First-principles data

CsRbBr2 [P4/mmm]
functional: HSE06+BSE
index of refraction n at a wavelength of 589 nm accounting for electron-hole attraction: 1.901

In4AlSb5 [I-4m2]
functional: r2SCAN+rVV10
theoretical electronic band gap: 0.35 eV

Li2TlRhO4 [P2/m]
functional: DD-r2SCANH
theoretical direct band gap: 2.591 eV

CsNO2 [Amm2]
functional: DFT-HSE06
theoretical direct band gap: 4.605 eV

Sn5PbTe6 [P-31m]
functional: DFT-HSE06
polycrystalline longitudinal elastic wave velocity v_l: 3.240 km s⁻¹
polycrystalline shear wave velocity: 1.792 km s⁻¹
θ_D from elastic constants: 185.1 K

Y4Sc [I4/m]
functional: r2SCAN+SOC
formation enthalpy: 0.07 eV per atom

AgTeF6 [Fm-3m]
functional: vdW-DF-cx
bulk modulus B: 46 GPa

NbWSiC3 [P3m1], -1.6% biaxial strain in the (10-10) plane
functional: PBEsol+DMFT
theoretical electronic band gap: 0.00 eV

Sc3CoNi2 [P4/mmm]
functional: SevenNet-0 (machine-learned potential)
polycrystalline shear modulus in the Voigt-Reuss-Hill approximation: 24.27 GPa
modulus of elasticity (Hill average): 68.16 GPa
elastic tensor component C11: 148.3 GPa
elastic tensor component C12: 106.0 GPa
elastic tensor component C13: 102.4 GPa
elastic tensor component C33: 145.4 GPa

Ti4AuIn3 [P4/mmm]
functional: DFT-HSE06
formation enthalpy: -0.24 eV per atom

Ba2Rh2Zn [Immm]
functional: DFT-PBEsol
polycrystalline longitudinal elastic wave velocity v_l: 3.249 km s⁻¹
polycrystalline shear wave velocity: 1.542 km s⁻¹
θ_D from elastic constants: 180.6 K

akimotoite (MgSiO3) [R-3], -1.5% uniaxial strain along [1-100]
functional: DFT-HSE06
theoretical electronic band gap: 8.25 eV
observed: unstrained MgSiO3 (enstatite, Pbca): band gap = 8.8 eV (300 K, normal-incidence specular reflectance)

Hg2Cd4SeTe5 [P3m1]
functional: DFT-HSE06
theoretical direct band gap: 0.720 eV

InAl3N2As2 [P3m1], +1% biaxial strain in the (11-20) plane
functional: DFT-PBEsol
remark: doubtful
room-temperature resistivity: 58.3 uOhm cm

Sc2InGaN4 [Cmmm]
functional: DFT-r2SCAN
remark: without LO-TO splitting
highest phonon wavenumber at q = 0 (without LO–TO splitting): 647 1/cm

Ba4SiGeTe4Se4 [Pm]
functional: DFT-HSE06
theoretical direct band gap: 1.794 eV

CuI [C2/m]
functional: optB88-vdW
lowest zone-centre optic mode frequency (negative when imaginary): -60.69 1/cm

ZnCd4SeTe4 [Imm2]
functional: DFT-r2SCAN
lowest zone-centre optic mode frequency (negative when imaginary): 29.53 1/cm

Ta4Nb3 [R-3m]
functional: PET-OMAD-S (machine-learned potential)
remark: without LO-TO splitting
highest phonon wavenumber at q = 0 (without LO–TO splitting): 183 1/cm

Sn3Si11 [I-4m2]
functional: DFT-PBEsol
elastic tensor component C33: 126.1 GPa
elastic tensor component C44: 58.31 GPa
VRH Poisson's ratio: 0.250
calculated Vickers hardness (empirical relation): 7.077 GPa
polycrystalline longitudinal elastic wave velocity v_l: 6.364 km s⁻¹
polycrystalline shear wave velocity: 3.676 km s⁻¹

Hf2TiS6 [C2/m]
functional: r2SCAN+D3(BJ)
formation enthalpy: -1.78 eV per atom

SnGe2SiO8 [P-4]
functional: DFT-HSE06
mean atomic volume: 17.4 Å^3/atom

Rb4ClBr3 [Pm-3m], +1.2% uniaxial strain along [110]
functional: PET-MAD-S 1.6+D3(BJ) (machine-learned potential)
remark: without LO-TO splitting
highest phonon wavenumber at q = 0 (without LO–TO splitting): 107 1/cm

In4AlP4As [Imm2], +1.5% biaxial strain in the (010) plane
functional: DFT-r2SCAN
remark: without LO-TO splitting
highest phonon wavenumber at q = 0 (without LO–TO splitting): 387 1/cm